First-principles data

According to r2SCAN, ordered Mg0.5Zn1.5Ag (C2/m, no. 12) has an unscreened intraband plasma energy of 7.79 eV, an unscreened plasma energy (minimum over polarisation directions) of 7.35 eV, a lowest plasmon excitation energy of 9.95 eV, a LSPR quality factor −ε′/ε″ (λ = 633 nm) of 1.1, an α_s (opaque sample) of 20 % and a daylight transmittance of a 10 nm film of 19 %.
According to r2SCAN, TiCu2Ga3 (Cmmm, no. 65) has an unscreened intraband plasma energy of 5.33 eV, an unscreened plasma energy (minimum over polarisation directions) of 3.55 eV, a lowest plasmon excitation energy of 15.41 eV, an α_s (opaque sample) of 42 %, a daylight transmittance of a 10 nm film of 20 % and a width of the hyperbolic frequency range of 0.00 eV.
At the r2SCAN level, Y3SbP2 (P-3m1, no. 164) shows an unscreened intraband plasma energy of 2.42 eV, an unscreened plasma energy (minimum over polarisation directions) of 2.02 eV, a lowest plasmon excitation energy of 15.85 eV, an α_s (opaque sample) of 63 %, a daylight transmittance of a 10 nm film of 34 % and a width of the hyperbolic frequency range of 0.00 eV.
According to r2SCAN+rVV10, LaInBi2 (P4/mmm, no. 123) has an unscreened intraband plasma energy of 6.72 eV, an unscreened plasma energy (minimum over polarisation directions) of 5.32 eV, a lowest plasmon excitation energy of 12.58 eV, a LSPR quality factor −ε′/ε″ (λ = 633 nm) of 0.58, an α_s (opaque sample) of 27 % and a daylight transmittance of a 10 nm film of 27 %.